Q: What does r2SCAN+rVV10 give for NbPCl<sub>10</sub> (space group P-1, #2)?
A: The formation energy is -1.25 eV atom⁻¹.

Task: estimate the r²SCAN result for Ti<sub>2</sub>CrNi<sub>9</sub> (space group P4/mmm, #123).
Answer: formation energy -0.28 eV atom⁻¹

Q: What does r2SCAN+rVV10 give for SrSnBr<sub>4</sub> (space group P2/m, #10)?
A: The formation energy is -1.57 eV atom⁻¹.

Task: estimate the r²SCAN result for La<sub>2</sub>Rh<sub>3</sub>CuGa<sub>4</sub> (space group P-4m2, #115).
Answer: formation energy -0.74 eV atom⁻¹